With transition-state theory on r2SCAN+rVV10, we obtain for (cyclopentadienyl)tris(dimethylamido)hafnium adsorbed on a full inhibitor layer of 2,2,6,6-tetramethyl-3,5-heptanedione (enol) (bound by Hthd + NH2* → C11H19O2* + NH3; 1.7 per nm²), less one molecule per cell, on a-Si3N4 slab terminated by NH2 (4.3 nm⁻²) and NH (4.3 nm⁻²) (A = 1.16 nm² per cell) (remark: not checked against measurements; one patch of a glass that a learned potential made; the reference layer relaxed to a lower form; the slab has a lower form; with estimated vibrations) an Arrhenius desorption activation energy of the intact molecule at 250 °C of 0.82 eV, a log₁₀ of the Arrhenius prefactor for desorption of the intact molecule, in s⁻¹, at 250 °C of 19.1, a log10 of the first-order rate constant for molecular desorption in s⁻¹ at 150 °C of 9.3, a log10 of the first-order rate constant for molecular desorption in s⁻¹ at 250 °C of 11.2 and a log10 of the first-order rate constant for molecular desorption in s⁻¹ at 350 °C of 12.4.